At the r2SCAN level, Ru3Ir (Pmm2) shows a plasma frequency ω$_{p}$ of 8.20 eV, a v$_{F}$,rms of 6.80 ×10⁵ m/s, a resistivity–mean free path product (ρλ) of 5.14 ×10⁻¹⁶ Ω m², a lowest Drude plasma frequency of 7.77 eV, a ħω_p (max) of 8.50 eV and a resistivity × MFP along the best axis of 4.59 ×10⁻¹⁶ Ω m². At the r2SCAN level, N1 Pd2 Y6 (No. 14) shows a plasma frequency ω$_{p}$ of 1.67 eV, a v$_{F}$,rms of 1.65 ×10⁵ m/s, a resistivity–mean free path product (ρλ) of 32.0 ×10⁻¹⁶ Ω m², a lowest Drude plasma frequency of 1.57 eV, a ħω_p (max) of 1.75 eV and a resistivity × MFP along the best axis of 30.0 ×10⁻¹⁶ Ω m². According to r2SCAN, Ge2 Ir1 Ru1 Y1 (No. 119) has a plasma frequency ω$_{p}$ of 4.78 eV, a v$_{F}$,rms of 6.83 ×10⁵ m/s, a resistivity–mean free path product (ρλ) of 14.9 ×10⁻¹⁶ Ω m², a lowest Drude plasma frequency of 3.96 eV, a ħω_p (max) of 6.10 eV and a resistivity × MFP along the best axis of 9.28 ×10⁻¹⁶ Ω m². At the r2SCAN level, Fe1 Nb1 Pd14 (No. 123) shows a plasma frequency ω$_{p}$ of 3.90 eV, a v$_{F}$,rms of 3.12 ×10⁵ m/s, a resistivity–mean free path product (ρλ) of 12.8 ×10⁻¹⁶ Ω m², a lowest Drude plasma frequency of 3.47 eV, a ħω_p (max) of 4.09 eV and a resistivity × MFP along the best axis of 12.1 ×10⁻¹⁶ Ω m². At the r2SCAN level, Mo3 Ta1 (No. 129) shows a plasma frequency ω$_{p}$ of 6.46 eV, a v$_{F}$,rms of 8.36 ×10⁵ m/s, a resistivity–mean free path product (ρλ) of 10.4 ×10⁻¹⁶ Ω m², a lowest Drude plasma frequency of 6.01 eV, a ħω_p (max) of 6.67 eV and a resistivity × MFP along the best axis of 9.82 ×10⁻¹⁶ Ω m². At the r2SCAN level, Ga3 Mg1 Ni12 (No. 123) shows a plasma frequency ω$_{p}$ of 3.59 eV, a v$_{F}$,rms of 3.31 ×10⁵ m/s, a resistivity–mean free path product (ρλ) of 14.4 ×10⁻¹⁶ Ω m², a lowest Drude plasma frequency of 2.87 eV, a ħω_p (max) of 3.90 eV and a resistivity × MFP along the best axis of 12.1 ×10⁻¹⁶ Ω m². At the r2SCAN level, Mo2 Ta5 (No. 2) shows a plasma frequency ω$_{p}$ of 6.33 eV, a v$_{F}$,rms of 5.19 ×10⁵ m/s, a resistivity–mean free path product (ρλ) of 7.18 ×10⁻¹⁶ Ω m², a lowest Drude plasma frequency of 6.07 eV, a ħω_p (max) of 6.49 eV and a resistivity × MFP along the best axis of 6.68 ×10⁻¹⁶ Ω m². According to r2SCAN, As1 Pd5 Zn2 (No. 55) has a plasma frequency ω$_{p}$ of 3.35 eV, a v$_{F}$,rms of 4.30 ×10⁵ m/s, a resistivity–mean free path product (ρλ) of 20.4 ×10⁻¹⁶ Ω m², a lowest Drude plasma frequency of 2.70 eV, a ħω_p (max) of 3.90 eV and a resistivity × MFP along the best axis of 16.0 ×10⁻¹⁶ Ω m². At the r2SCAN level, Ag1 Ca6 In3 (No. 11) shows a plasma frequency ω$_{p}$ of 1.67 eV, a v$_{F}$,rms of 3.12 ×10⁵ m/s, a resistivity–mean free path product (ρλ) of 58.0 ×10⁻¹⁶ Ω m², a lowest Drude plasma frequency of 1.23 eV, a ħω_p (max) of 2.27 eV and a resistivity × MFP along the best axis of 34.5 ×10⁻¹⁶ Ω m². According to r2SCAN, Au6 Ga2 Ge1 (No. 12) has a plasma frequency ω$_{p}$ of 6.31 eV, a v$_{F}$,rms of 9.49 ×10⁵ m/s, a resistivity–mean free path product (ρλ) of 12.2 ×10⁻¹⁶ Ω m², a lowest Drude plasma frequency of 5.67 eV, a ħω_p (max) of 7.32 eV and a resistivity × MFP along the best axis of 9.55 ×10⁻¹⁶ Ω m². According to r2SCAN, C15 YIr$_{2}$ has a plasma frequency ω$_{p}$ of 2.44 eV, a v$_{F}$,rms of 2.80 ×10⁵ m/s and a resistivity–mean free path product (ρλ) of 26.2 ×10⁻¹⁶ Ω m². According to r2SCAN, Hf3 Nb2 Sn3 (No. 193) has a plasma frequency ω$_{p}$ of 2.35 eV, a v$_{F}$,rms of 2.62 ×10⁵ m/s, a resistivity–mean free path product (ρλ) of 25.5 ×10⁻¹⁶ Ω m², a lowest Drude plasma frequency of 2.03 eV, a ħω_p (max) of 2.89 eV and a resistivity × MFP along the best axis of 19.7 ×10⁻¹⁶ Ω m². According to r2SCAN, Ga1 Hf5 Ru6 (No. 71) has a plasma frequency ω$_{p}$ of 3.75 eV, a v$_{F}$,rms of 6.64 ×10⁵ m/s, a resistivity–mean free path product (ρλ) of 23.9 ×10⁻¹⁶ Ω m², a lowest Drude plasma frequency of 3.55 eV, a ħω_p (max) of 4.05 eV and a resistivity × MFP along the best axis of 20.9 ×10⁻¹⁶ Ω m². According to r2SCAN, Al5 Ca2 Ga3 (No. 115) has a plasma frequency ω$_{p}$ of 4.59 eV, a v$_{F}$,rms of 8.10 ×10⁵ m/s, a resistivity–mean free path product (ρλ) of 20.6 ×10⁻¹⁶ Ω m², a lowest Drude plasma frequency of 2.59 eV, a ħω_p (max) of 5.31 eV and a resistivity × MFP along the best axis of 15.9 ×10⁻¹⁶ Ω m². According to r2SCAN, Cu2 Pd1 Sc2 (No. 127) has a plasma frequency ω$_{p}$ of 4.22 eV, a v$_{F}$,rms of 4.01 ×10⁵ m/s, a resistivity–mean free path product (ρλ) of 12.2 ×10⁻¹⁶ Ω m², a lowest Drude plasma frequency of 3.94 eV, a ħω_p (max) of 4.35 eV and a resistivity × MFP along the best axis of 11.9 ×10⁻¹⁶ Ω m². According to r2SCAN, Au1 La2 P3 Pt4 (No. 115) has a plasma frequency ω$_{p}$ of 3.64 eV, a v$_{F}$,rms of 4.43 ×10⁵ m/s, a resistivity–mean free path product (ρλ) of 17.6 ×10⁻¹⁶ Ω m², a lowest Drude plasma frequency of 2.58 eV, a ħω_p (max) of 4.06 eV and a resistivity × MFP along the best axis of 14.4 ×10⁻¹⁶ Ω m². At the r2SCAN level, Nb1 V2 W1 (No. 225) shows a plasma frequency ω$_{p}$ of 7.82 eV, a v$_{F}$,rms of 5.30 ×10⁵ m/s and a resistivity–mean free path product (ρλ) of 4.55 ×10⁻¹⁶ Ω m². According to r2SCAN, La2Pd5Cu2 (P4/mmm) has a plasma frequency ω$_{p}$ of 3.63 eV, a v$_{F}$,rms of 5.38 ×10⁵ m/s, a resistivity–mean free path product (ρλ) of 21.8 ×10⁻¹⁶ Ω m², a lowest Drude plasma frequency of 3.51 eV, a ħω_p (max) of 3.86 eV and a resistivity × MFP along the best axis of 18.4 ×10⁻¹⁶ Ω m². According to r2SCAN, Al2 Au5 (No. 15) has a plasma frequency ω$_{p}$ of 5.99 eV, a v$_{F}$,rms of 9.62 ×10⁵ m/s, a resistivity–mean free path product (ρλ) of 13.8 ×10⁻¹⁶ Ω m², a lowest Drude plasma frequency of 5.73 eV, a ħω_p (max) of 6.39 eV and a resistivity × MFP along the best axis of 12.5 ×10⁻¹⁶ Ω m². At the r2SCAN level, Pd3Ag4 (C2/m) shows a plasma frequency ω$_{p}$ of 5.91 eV, a v$_{F}$,rms of 7.10 ×10⁵ m/s, a resistivity–mean free path product (ρλ) of 11.1 ×10⁻¹⁶ Ω m², a lowest Drude plasma frequency of 5.44 eV, a ħω_p (max) of 6.53 eV and a resistivity × MFP along the best axis of 8.32 ×10⁻¹⁶ Ω m². According to r2SCAN, Ag1 Cu9 (No. 65) has a plasma frequency ω$_{p}$ of 8.44 eV, a v$_{F}$,rms of 10.8 ×10⁵ m/s, a resistivity–mean free path product (ρλ) of 7.76 ×10⁻¹⁶ Ω m², a lowest Drude plasma frequency of 8.36 eV, a ħω_p (max) of 8.54 eV and a resistivity × MFP along the best axis of 7.67 ×10⁻¹⁶ Ω m². At the r2SCAN level, Hf4 O1 (No. 43) shows a plasma frequency ω$_{p}$ of 3.04 eV, a v$_{F}$,rms of 4.00 ×10⁵ m/s, a resistivity–mean free path product (ρλ) of 21.7 ×10⁻¹⁶ Ω m², a lowest Drude plasma frequency of 2.43 eV, a ħω_p (max) of 3.74 eV and a resistivity × MFP along the best axis of 14.3 ×10⁻¹⁶ Ω m². At the r2SCAN level, O6 Sr1 Ta1 Te1 (No. 163) shows a plasma frequency ω$_{p}$ of 1.49 eV, a v$_{F}$,rms of 1.75 ×10⁵ m/s, a resistivity–mean free path product (ρλ) of 40.8 ×10⁻¹⁶ Ω m², a lowest Drude plasma frequency of 0.34 eV, a ħω_p (max) of 1.81 eV and a resistivity × MFP along the best axis of 27.9 ×10⁻¹⁶ Ω m². At the r2SCAN level, B2 Fe6 Ge1 (No. 71) shows a plasma frequency ω$_{p}$ of 3.65 eV, a v$_{F}$,rms of 3.04 ×10⁵ m/s, a resistivity–mean free path product (ρλ) of 14.5 ×10⁻¹⁶ Ω m², a lowest Drude plasma frequency of 3.35 eV, a ħω_p (max) of 4.01 eV and a resistivity × MFP along the best axis of 12.7 ×10⁻¹⁶ Ω m².